Computed values

crystal, symmetry, case, theory, remark, result, experiment
MgRh3Ca2, "R-3m, #166", -, PBEsol+DMFT, -, calculated band gap 0.00 eV, -
AuK2Cl4, "P4/mmm, #123", -, HSE, -, shear modulus (Hill average) 6.60 GPa; Young's modulus (Hill average) 16.78 GPa; elastic constant C11 25.29 GPa; elastic constant C12 6.85 GPa; elastic constant C13 5.78 GPa; elastic constant C33 22.89 GPa, -
CGa4Cl6O, R3m, -, HSE06+D3(BJ), -, volume 25.2 Å³ per atom, -
Al2Cu2Pt3Ag, "Fmmm, #69", -, GGA-PBEsol, -, transverse speed of sound in a polycrystal 2.431 km/s; elastic Debye temperature 337.8 K, -
ordered Cs0.5Rb0.5LaO2, "P-6m2, #187", -1.5% (0001) biaxial strain, GGA-PBEsol, -, lowest optical phonon at the zone centre (negative if imaginary) 35.84 cm⁻¹; mean electronic relative permittivity 4.065; long-wavelength refractive index (mean over directions) 2.016; birefringence (extraordinary less ordinary index) -0.113, -
InSe, C2/m, -1.5% biaxial strain in the (100) plane, DSH, -, calculated band gap 2.21 eV, unstrained InSe (phase not stated): band gap 1.2 eV
AuAg2Pd9, "P-3m1, #164", -, WC, doubtful: it includes the strain energy of another functional's geometry, energy of mixing from Pd3Ag and Pd3Au in the Pm-3m structure -2.969 meV/atom, -
ordered Ta0.5Nb0.5P, "Pmm2, #25", -, r2SCAN+SOC, -, calculated band gap 0.00 eV, -
LiAgAl2Se4, I-42m, -, DD-RSH-CAM, -, calculated band gap 3.11 eV, -
GaAg2Sr, "R-3m, #166", -, HISS, -, density of states within about 0.2 eV of the Fermi level 0.392 states/eV per atom; mean Fermi velocity 8.176 10⁵ m/s; shear modulus (Hill average) 21.76 GPa; Young's modulus (Hill average) 55.75 GPa; Poisson's ratio (Hill average) 0.281; longitudinal speed of sound in a polycrystal 3.400 km/s, -
Sn2Ge3Se6, "C2, #5", -, rVV10, doubtful: it includes the strain energy of another functional's geometry, formation energy -0.28 eV per atom, -
PtCdMgO4, "Imma, #74", -, r²SCAN, -, electron effective mass 0.46 electron masses, -